We ran HSE on SrTi2N3 [Immm, #71] and found that its lowest optical phonon frequency at Γ (imaginary shown as negative) is 142.8 cm-1. When ilmenite-type LiNbO3 [R-3] (+2% biaxial strain in the (11-20) plane) is calculated with r²SCAN, the lowest optical phonon frequency at Γ (imaginary shown as negative) is 133.9 cm-1.